ωB97X-D3(BJ) gives the reactant complex of the gas-phase protolysis Rh(cod)Cp + HBr → Rh(cod)Br + CpH (singlet; cod: 1,5-cyclooctadiene) a distance between the Rh and C atoms whose bond is broken in the reaction of 2.20 Å, a Rh-C MBO (bond broken on reaction) of 1.87, a distance between the H and Br atoms whose bond is broken in the reaction of 1.45 Å, a H-Br MBO (bond broken on reaction) of 0.88, a Rh–Br distance (bond formed in the reaction) of 3.95 Å and a bond order (Mayer) of the Rh–Br bond formed on going from reactants to products of 0.04.
ωB97X-D3(BJ) gives the transition state of the gas-phase silylation Rh(MeCp)(chd) + SiH4 → Rh(SiH3)(chd) + MeCpH (singlet path; MeCpH: 1-methylcyclopentadiene, chd: 1,3-cyclohexadiene) a r(Rh–C) for the bond being broken of 2.14 Å, a Mayer bond order of the breaking Rh–C bond of 1.03, a r(H–Si) for the bond being broken of 2.23 Å, a Mayer bond order of the breaking H–Si bond of 0.16, a length of the forming Rh–Si bond of 2.32 Å and a MBO of the forming Rh–Si bond of 0.83.